Simulation summary

Crystal	Space group	System	Theory	Remark	Work function [eV]
ZrSeTe	-	arsenic at the selenium position in a sheet, 1/12 substitution	GGA-PBEsol	doubtful: the k-points may have missed a band edge, or a crossing of bands	5.22
tetragonal Mo-Mn-Al compound MoMn₂Al	No. 123	(1 1 0) face, 4.2 Å thin film	GGA-PBEsol	doubtful	4.76
tetragonal Rh-Co compound RhCo	No. 141	(0 0 1) face, 12.9 Å thin film	GGA-PBEsol	-	5.00
tetragonal Mg-Y-Pt compound Mg₄YPt₅	No. 123	(1 1 0) face, 9.4 Å thin film	GGA-PBEsol	-	4.05
monoclinic Ba-Au-Ag-Zn compound Ba₂Au₆AgZn	No. 12	(0 1 0) face, 13.8 Å thin film	HSE	-	3.91
orthorhombic titanium silicide (TiSi)	No. 63	(0 1 0) face, 18.6 Å thin film	GGA-PBEsol	-	3.56
tetragonal silver tin antimonide (AgSn₄Sb₅)	No. 139	(1 1 0) face, 12.0 Å thin film	GGA-PBEsol	-	4.50
monoclinic TaPt₂Se₃Te₃	No. 8	(0 1 0) face, 3.8 Å thin film	r²SCAN	-	5.50
monoclinic Ag-Al compound Ag₅Al₆	No. 12	(0 0 1) face, 13.3 Å thin film	HSE	-	4.43
tetragonal titanium cobalt germanide (Ti₄CoGe₃)	No. 140	(1 0 1) face, 8.8 Å thin film	HSE	-	4.04
tetragonal Y-Ni-Sn compound YNi₄Sn₆	No. 121	(0 0 1) face, 13.9 Å thin film	HSE	-	4.56
CaAu2Al	Pnma	(100) surface, 3.7 Å film	r²SCAN	-	3.74
orthorhombic Ca-Mg-Ag compound CaMg₅Ag₂	No. 71	(1 0 0) face, 9.0 Å thin film	r²SCAN	-	3.22
InGaSSe	P2/m	(100) surface, 14.2 Å film	HISS	-	5.73
vanadium sulfide (V₃S₂)	-	titanium at the vanadium position (13-fold site) in a sheet, 16.7% Ti-doped	HSEsol	doubtful	4.28
hexagonal Ba-Ga-Al compound BaGaAl	No. 187	(11-20) face, 8.9 Å thin film	r²SCAN	-	3.03
tetragonal Ta-W compound TaW₄	No. 87	(1 0 0) face, 14.2 Å thin film	r²SCAN+SOC	-	4.39
tetragonal Ca-Rh compound Ca₂Rh	No. 140	(1 0 1) face, 11.5 Å thin film	TM	-	3.00
SrPt4Ga2	P42/mnm	(001) surface, 6.0 Å film	GGA-PBEsol	-	4.26
monoclinic Pt-Au-Ag compound PtAuAg₂	No. 12	(0 1 0) face, 5.6 Å thin film	DFT-LDA	-	4.90
tetragonal Y-Hf-Ga compound Y₂HfGa₂	No. 127	(1 0 0) face, 10.9 Å thin film	r²SCAN+SOC	-	3.12
orthorhombic Cu₂HgGeSe₂Te₂	No. 42	(1 1 0) face, 8.9 Å thin film	DFT-LDA	doubtful	4.63
Pt-Pd-In compound Pt₂PdIn₄	-	(10-11) thin film, film thickness ~7 Å, plane indexed on the ordered lattice, Ga replacing the outermost In atoms	GGA-PBEsol	-	4.52
monoclinic niobium tungsten sulfide (Nb₂WS₆)	No. 12	freestanding sheet, layer count 2	HSE06+D3(BJ)	-	5.74
Sc5Bi	Cmmm	(010) surface, 13.9 Å film	HSE	-	3.61
orthorhombic WMoGe₂Si₂	No. 38	(0 1 0) face, 9.2 Å thin film	r²SCAN	-	4.32
Zr4CuSe4S4	F-43m	(001) surface, 10.4 Å film	r²SCAN	-	4.60
Hf-Nb-Mo compound HfNb₆Mo₂	-	(001) thin film, film thickness ~9 Å, plane indexed on the ordered lattice, Ti replacing the outermost Nb atoms	HSE	-	3.31
tetragonal Ta-W compound Ta₅W	No. 123	(1 1 0) face, 6.9 Å thin film	DFT-LDA	-	4.56
Co2Al5	R-3m	(11-20) surface, 6.9 Å film	BEEF-vdW	-	4.37
tetragonal Sc-W compound ScW	No. 129	(0 0 1) face, 22.5 Å thin film	GGA-PBEsol	-	3.08
ZrTiSn	-	(001) film, about 8 Å thick (on the ordered crystal's own axes), with Ga for the outermost Sn	WC	-	3.14